Within HSEsol, MgZnSn (P63/mmc, hexagonal) is found to have a mean atomic volume of 20.2 Å³/atom.
Ni6FeCo5 (Immm) was studied in MEAM (force field), where its mean atomic volume equals 11.2 Å³/atom.
Within r²SCAN, Ca3Y (P4/mmm, tetragonal) is found to have a mean atomic volume of 40.4 Å³/atom.
La4Co2ZnCd2 (Pm, monoclinic) was studied in GGA-PBEsol, where its mean atomic volume equals 23.6 Å³/atom.
BaCaSnAs2 (Cmc21, orthorhombic) was studied in HSE06, where its mean atomic volume equals 30.4 Å³/atom.
Within HSE06, Ti6FeGa2 (P-62m, hexagonal) is found to have a mean atomic volume of 15.7 Å³/atom.
SrRhIrGe2 (I-4m2, tetragonal) was studied in r²SCAN, where its mean atomic volume equals 19.1 Å³/atom.
Within GGA-PBEsol, Cu3SbTe4 (Pmm2, orthorhombic) (Aem2-ordered) is found to have a mean atomic volume of 27.3 Å³/atom.